crystal	case	functional	remark	log10 k_−1 (k_−1 in s⁻¹, reverse step, ZPE-corrected) at 125 °C	log10 k_−1 (k_−1 in s⁻¹, reverse step, ZPE-corrected) at 400 °C
a Ge dangling bond (backed by two Ge and one O) near the interface of HfO2 on Ge(001)	0.4 Å into the Ge from interface 2, the lower (001) face of Ge against HfO2, total charge -1, reaction: Ge-H + H in a bond of the channel → bare Ge + H2	HSE06 + transition-state theory with a kT/h prefactor	one path at one site in one model; the bonds that change differ from those named; may include a change elsewhere in the stack; the products have a lower arrangement; not checked against measurements	-3.4	3.5